Q: What does r2SCAN+U give for monoclinic VTi$_2$O$_4$ (C2/c, #15) (temperature: 300) (remark: without scattering by spins)?
A: The phonon thermal conductivity κ$_{ph}$ in the direction where it is highest, from the Boltzmann equation with r2SCAN+U at room temperature is 11.76 W/(m·K), the average κ$_L$ at room temperature without isotope scattering (r2SCAN+U, phonon BTE) is 11.22 W/(m·K), the lattice thermal conductivity along the a axis at room temperature from the Boltzmann transport equation with r2SCAN+U is 10.57 W/(m·K), the b-axis κ$_L$ at room temperature from the phonon BTE with r2SCAN+U is 11.47 W/(m·K) and the κ$_L$ along c at room temperature (r2SCAN+U, phonon BTE) is 10.37 W/(m·K).

Q: What does r2SCAN+U give for monoclinic MnCeK$_2$O$_4$ (P2/c, #13) (temperature: 300) (remark: without scattering by spins)?
A: The phonon thermal conductivity κ$_{ph}$ in the direction where it is highest, from the Boltzmann equation with r2SCAN+U at room temperature is 1.94 W/(m·K), the average κ$_L$ at room temperature without isotope scattering (r2SCAN+U, phonon BTE) is 1.72 W/(m·K), the lattice thermal conductivity along the a axis at room temperature from the Boltzmann transport equation with r2SCAN+U is 1.70 W/(m·K), the b-axis κ$_L$ at room temperature from the phonon BTE with r2SCAN+U is 1.54 W/(m·K) and the κ$_L$ along c at room temperature (r2SCAN+U, phonon BTE) is 1.94 W/(m·K).

Q: What does r2SCAN+U give for Li2WO4 (Fd-3m) (temperature: 300)?
A: The phonon thermal conductivity κ$_{ph}$ in the direction where it is highest, from the Boltzmann equation with r2SCAN+U at room temperature is 1.93 W/(m·K), the average κ$_L$ at room temperature without isotope scattering (r2SCAN+U, phonon BTE) is 1.95 W/(m·K), the four-phonon contribution to the total scattering rate of heat-carrying phonons at room temperature (BTE, r2SCAN+U) is 17.6 %, the r2SCAN+U BTE phonon MFP at 50% thermal conductivity accumulation at room temperature is 4.1 nm, the lattice thermal conductivity along the a axis at room temperature from the Boltzmann transport equation with r2SCAN+U is 1.93 W/(m·K) and the b-axis κ$_L$ at room temperature from the phonon BTE with r2SCAN+U is 1.93 W/(m·K).

Q: What does r2SCAN+U give for cubic iron orthogermanate (Fd-3m, #227) (temperature: 300, grain: 50) (remark: without scattering by spins)?
A: The phonon thermal conductivity κ$_{ph}$ in the direction where it is highest, from the Boltzmann equation with r2SCAN+U at room temperature is 14.24 W/(m·K), the average κ$_L$ at room temperature without isotope scattering (r2SCAN+U, phonon BTE) is 13.97 W/(m·K), the lattice thermal conductivity along the a axis at room temperature from the Boltzmann transport equation with r2SCAN+U is 14.24 W/(m·K), the b-axis κ$_L$ at room temperature from the phonon BTE with r2SCAN+U is 14.24 W/(m·K) and the κ$_L$ along c at room temperature (r2SCAN+U, phonon BTE) is 13.05 W/(m·K).

Task: estimate the r2SCAN+U result for Cu5O2(PO4)2 (P-1) (temperature: 300) (remark: without scattering by spins).
Answer: phonon thermal conductivity κ$_{ph}$ in the direction where it is highest, from the Boltzmann equation with r2SCAN+U at room temperature 1.94 W/(m·K), average κ$_L$ at room temperature without isotope scattering (r2SCAN+U, phonon BTE) 1.47 W/(m·K), lattice thermal conductivity along the a axis at room temperature from the Boltzmann transport equation with r2SCAN+U 1.57 W/(m·K), b-axis κ$_L$ at room temperature from the phonon BTE with r2SCAN+U 1.51 W/(m·K) and κ$_L$ along c at room temperature (r2SCAN+U, phonon BTE) 1.46 W/(m·K)

Task: estimate the r2SCAN+U result for rhombohedral Ni$_2$NaIO$_6$ (R-3, #148) (temperature: 300) (remark: without scattering by spins).
Answer: phonon thermal conductivity κ$_{ph}$ in the direction where it is highest, from the Boltzmann equation with r2SCAN+U at room temperature 11.89 W/(m·K), average κ$_L$ at room temperature without isotope scattering (r2SCAN+U, phonon BTE) 8.34 W/(m·K), lattice thermal conductivity along the a axis at room temperature from the Boltzmann transport equation with r2SCAN+U 11.89 W/(m·K), b-axis κ$_L$ at room temperature from the phonon BTE with r2SCAN+U 11.89 W/(m·K) and κ$_L$ along c at room temperature (r2SCAN+U, phonon BTE) 1.08 W/(m·K)

Q: What does r2SCAN+U give for NiAsO3 (P-1) (temperature: 300) (remark: without scattering by spins)?
A: The phonon thermal conductivity κ$_{ph}$ in the direction where it is highest, from the Boltzmann equation with r2SCAN+U at room temperature is 8.13 W/(m·K), the average κ$_L$ at room temperature without isotope scattering (r2SCAN+U, phonon BTE) is 6.08 W/(m·K), the lattice thermal conductivity along the a axis at room temperature from the Boltzmann transport equation with r2SCAN+U is 6.82 W/(m·K), the b-axis κ$_L$ at room temperature from the phonon BTE with r2SCAN+U is 4.90 W/(m·K) and the κ$_L$ along c at room temperature (r2SCAN+U, phonon BTE) is 6.76 W/(m·K).

Q: What does r2SCAN+U give for LaMoO3 (Pnma) (temperature: 300) (remark: without scattering by spins)?
A: The phonon thermal conductivity κ$_{ph}$ in the direction where it is highest, from the Boltzmann equation with r2SCAN+U at room temperature is 5.38 W/(m·K), the average κ$_L$ at room temperature without isotope scattering (r2SCAN+U, phonon BTE) is 5.29 W/(m·K), the lattice thermal conductivity along the a axis at room temperature from the Boltzmann transport equation with r2SCAN+U is 5.29 W/(m·K), the b-axis κ$_L$ at room temperature from the phonon BTE with r2SCAN+U is 5.04 W/(m·K) and the κ$_L$ along c at room temperature (r2SCAN+U, phonon BTE) is 5.38 W/(m·K).

Q: What does r2SCAN+U give for Gd3CuO6 (P-1) (temperature: 300) (remark: without scattering by spins)?
A: The phonon thermal conductivity κ$_{ph}$ in the direction where it is highest, from the Boltzmann equation with r2SCAN+U at room temperature is 3.94 W/(m·K), the average κ$_L$ at room temperature without isotope scattering (r2SCAN+U, phonon BTE) is 3.54 W/(m·K), the lattice thermal conductivity along the a axis at room temperature from the Boltzmann transport equation with r2SCAN+U is 3.93 W/(m·K), the b-axis κ$_L$ at room temperature from the phonon BTE with r2SCAN+U is 3.63 W/(m·K) and the κ$_L$ along c at room temperature (r2SCAN+U, phonon BTE) is 3.06 W/(m·K).

Q: What does r2SCAN+U give for tetragonal iron antimonate (I4$_1$md, #109) (temperature: 300) (remark: without scattering by spins)?
A: The phonon thermal conductivity κ$_{ph}$ in the direction where it is highest, from the Boltzmann equation with r2SCAN+U at room temperature is 24.21 W/(m·K), the average κ$_L$ at room temperature without isotope scattering (r2SCAN+U, phonon BTE) is 22.47 W/(m·K), the lattice thermal conductivity along the a axis at room temperature from the Boltzmann transport equation with r2SCAN+U is 21.42 W/(m·K), the b-axis κ$_L$ at room temperature from the phonon BTE with r2SCAN+U is 21.42 W/(m·K) and the κ$_L$ along c at room temperature (r2SCAN+U, phonon BTE) is 24.21 W/(m·K).